| formula | space group | theory | result |
|---|---|---|---|
| AlFe3Li4O8 | R-3m | r2SCAN+U | largest atomic moment 3.99 μB; magnetisation 0.00 T; lead of parallel spins over the best other order -3 meV per magnetic atom |
| Th4Mn2Sb3N4 | I4/mmm | r2SCAN meta-GGA | largest atomic moment 4.00 μB; magnetisation 0.00 T; size of the spin polarisation at Fermi level 0.0 %; lead of parallel spins over the best other order -343 meV per magnetic atom |